Calculated properties

HSE03 predicts that Mg2Sc2Cu in I4/mmm (-1.5% uniaxial strain along [100]) has a cell volume per atom of 21 Å³/atom.
DFT-HSE06 predicts that Rh2ZnSi in P4/mmm has a B$_0$ of 203 GPa.
HSEsol predicts that C in Fd-3m has a calculated VBM–CBM gap of 5.2 eV. Experiment gives it a band gap of 5.47 eV (diamond II).
AK13 gives ordered In₀.₂₅Ga₀.₂₅Al₀.₅N in R3̄m (at 5 GPa) a calculated lowest direct bandgap of 3.342 eV.
DFT-r2SCAN predicts that KAg$_2$PTe$_4$ in I$\bar{4}$2m, #121 has a calculated VBM–CBM gap of 0.3 eV.
DFT-PBEsol predicts that Hf2AuCu in P4/mmm has a calculated VBM–CBM gap of 0.0 eV.
PBE0 gives Al3B2As5 in Imm2 (+1.5% biaxial strain in the (100) plane) a calculated VBM–CBM gap of 2.0 eV.
HSE06+D3 gives SiCl3 in R-3 a length of lattice vector a of 6.399 angstrom, a c-axis length of 21.25 angstrom, a density of 1.777 g cm⁻³ and a ⟨d$_{NN}$⟩ of 2.028 angstrom.
AM05 gives W$_2$VMo in Fm$\bar{3}$m, #225 (at the lattice parameters of Nb$_2$VMo) a calculated VBM–CBM gap of 0.0 eV.
DFT-PBEsol predicts that D019 Ti3In in P63/mmc has a ρ(300 K) of 70 μΩ·cm.
PET-OMat-S (machine-learned potential) gives InGaAsP in P$\bar{4}$m2, #115 an E$_{form}$ of -0.3 eV per atom.
DFT (LDA) gives Pt$_3$Cd in Cmmm, #65 a near-Fermi-level density of states (DOS, window half-width ≈ 0.2 eV) of 0.783 states/eV per atom and a mean Fermi speed of 4.799 10⁵ m/s.
DFT-HSE06 predicts that BaKAuF$_6$ in C2, #5 has an E$_{form}$ of -2.4 eV per atom.
DFT-r2SCAN gives TaNbRu$_4$Co$_2$ in I4/mmm, #139 a density of 12.13 g cm⁻³, a ⟨d$_{NN}$⟩ of 2.679 angstrom, a length of lattice vector a of 5.366 angstrom, a c-axis length of 7.567 angstrom and an average nearest-neighbor distance at the 12-coordinate Co site of 2.681 angstrom.
DFT (LDA) predicts that AcAgOSe in P4/nmm, #129 (+1.5% biaxial strain in (110), no Poisson relaxation) has a ΔE vs. the undeformed cell of 4.487 meV/atom and a direction-averaged in-plane stress σ$_{ip}$ (positive for tension) of 2.473 GPa.
DFT-r2SCAN predicts that alpha-germanium nitride (+2.4% strain along the [11$\bar{2}$0] axis, no transverse cell relaxation) has a uniaxial stress (+ tensile, − compressive) of 7.528 GPa.